## K3NaZr2Te6 (No. 12)
r2SCAN+rVV10 results
energy spacing of the two uppermost valence bands: 0.01 eV

## KAgY2F8 (No. 47)
r²SCAN results
energy spacing of the two uppermost valence bands: 0.00 eV

## Sr6As2PI3 (C2/m)
r2SCAN+rVV10 results
energy spacing of the two uppermost valence bands: 0.00 eV

## BaTeO3 (No. 14)
r²SCAN results
energy spacing of the two uppermost valence bands: 0.00 eV